Calculated properties

LDA predicts that Ni7CuIn4 in P-6m2 has an average DOS within approximately ±0.4 eV of the Fermi level of 0.702 states/eV per atom. LDA gives La₅S₈Zn in I4̄ an average DOS within approximately ±0.4 eV of the Fermi level of 0.236 states/eV per atom. r2SCAN gives Hf3TiBi2As2 in P-6m2 an average DOS within approximately ±0.4 eV of the Fermi level of 0.353 states/eV per atom and a ΔE vs. P3m1 order of 1.776 meV/atom. r2SCAN predicts that Y6As2SbBi3 in C2/m (-4.5% uniaxial strain along [100], other dimensions held) has an average DOS within approximately ±0.4 eV of the Fermi level of 0.129 states/eV per atom, a strain energy per atom of 31.86 meV/atom and a uniaxial tensile stress (negative in compression) of -8.512 GPa. PBEsol gives AgCu₄In₂Ni₅ in Cm an average DOS within approximately ±0.4 eV of the Fermi level of 0.547 states/eV per atom. MS1 gives Se₈Sn₃Ta in P3m1 (remark: doubtful: the average over energy may be far from the value at the Fermi level itself, and can even change the other way) an average DOS within approximately ±0.4 eV of the Fermi level of 0.204 states/eV per atom. r2SCAN gives Cu₂HgPbS₃Se in Cm an average DOS within approximately ±0.4 eV of the Fermi level of 0.340 states/eV per atom. PBEsol gives AgB₂F₈Pd in P3̄m1 an average DOS within approximately ±0.4 eV of the Fermi level of 0.644 states/eV per atom.